Simulation summary

ferroelectric orthorhombic HfO2, Ta–La complex (Ta_Hf–La_Hf), charge -3, spin 1/2, about C1 symmetry, nucleus: Hf with 7 O at 2.05 to 2.20 Å, 3.44 Å from the atom with the most spin / HSE06 (remark: hardly checked against measurements for such a metal; the electron may be partly the host's own; the isotropic part lacks core polarization) / isotropic hyperfine coupling constant of ¹⁷⁷Hf 30.6 MHz / ¹⁷⁷Hf anisotropic hyperfine parameter b (A∥ = a + 2b) -0.66 MHz